Computed values

DFT (PBEsol) gives N on O's site in wurtzite ZnO (space group P63mc) (neutral, 1 unpaired electron) a d(N–Zn) for the 3 closest Zn atoms of 1.93 Å and a d(N–Zn) for the 4th nearest Zn atom of 1.94 Å.